Computed values

At the GGA-PBEsol level, LaCo2Pt3 (Cmmm, #65) shows a V/N of 17 Å³ per atom.
According to r²SCAN, BaSrGeS4 (P21/m, #11) has a ΔEf of -1.7 eV per atom.
At the HSE12 level, a two-dimensional structure of Sc2CF2 (R-3m, #166) (3-layer stack) shows a calculated direct band gap of 2.726 eV.
At the PET-OMat-S (machine-learned potential) level, SrNbIr (P4/nmm, #129) (remark: without LO-TO splitting) shows a highest phonon wavenumber at q = 0 (without LO–TO splitting) of 242 cm-1.